Task: estimate the the study of a defect (r²SCAN, against HSE06's band edges, with one trapped carrier's self-interaction removed) result for S-site N in olivine-type Er2ZnS4.
Answer: defect's formation energy in mid-gap on its cheapest site, under the growth that favours it 1.00 eV